Computed values

| Compound | Symmetry | System | Functional | Result |
|---|---|---|---|---|
| HfCrFeAl | F-43m, cubic | - | DFT (PBEsol) | E_form -0.2 eV atom⁻¹ |
| PdPtOCl2 | C2/c | - | r2SCAN meta-GGA | avg. distance from Pd to its 2 NNs 2.028 angstrom; avg. distance from Pt to its 2 NNs 2.027 angstrom |
| FeW15B8 | Imm2 | - | r2SCAN meta-GGA | lattice constant a 7.861 angstrom; b-axis lattice constant 9.450 angstrom; lattice parameter c 7.825 angstrom |
| Sn₅Te₆ | C2/m, monoclinic | (110) surface, 18.6-Å-thick slab | DFT (PBEsol) | DOS near E_F (about ±0.2 eV) 0.539 states/eV per atom |